Q: What does r²SCAN give for B1 strontium selenide ((001) in-plane biaxial strain of +1.5%)?
A: The E_strained − E_unstrained is 4.271 meV/atom and the average in-plane normal stress (+ tensile, − compressive) is 1.561 GPa.

Task: estimate the GGA-PBEsol result for tetra-auricupride (AuCu) ((001) in-plane biaxial strain of +1.5%) (remark: doubtful).
Answer: E_strained − E_unstrained 2.119 meV/atom

Q: What does PET-MAD-S 1.6+D3(BJ) (machine-learned potential) give for cubic aluminum arsenide (+2% (111) biaxial strain, out-of-plane dimension fixed)?
A: The E_strained − E_unstrained is 9.659 meV/atom and the average in-plane normal stress (+ tensile, − compressive) is 3.265 GPa.

Q: What does GGA-PBE give for 2H-SiC [P63mc] (+1% biaxial strain in the (0001) plane)?
A: The E_strained − E_unstrained is 3.368 meV/atom and the average in-plane normal stress (+ tensile, − compressive) is 5.614 GPa.

Task: estimate the PET-MAD-S 1.6 (machine-learned potential) result for loellingite iron diarsenide (uniaxial [100] strain of +3%).
Answer: E_strained − E_unstrained 10.87 meV/atom and uniaxial stress (tension positive) 7.845 GPa

Task: estimate the PET-MAD-S 1.6+D3(BJ) (machine-learned potential) result for zincblende cadmium telluride ((001) in-plane biaxial strain of +1%).
Answer: E_strained − E_unstrained 0.555 meV/atom and average in-plane normal stress (+ tensile, − compressive) 0.264 GPa

Q: What does MACE-MPA-0 (machine-learned potential) give for zincblende zinc sulfide [F-43m] (uniaxial [111] strain of +0.75%)?
A: The E_strained − E_unstrained is 0.406 meV/atom and the uniaxial stress (tension positive) is 0.857 GPa.

Q: What does WC give for alpha-quartz SiO2 [P3121] (+0.5% biaxial strain in the (0001) plane)?
A: The E_strained − E_unstrained is 0.163 meV/atom and the average in-plane normal stress (+ tensile, − compressive) is 0.415 GPa.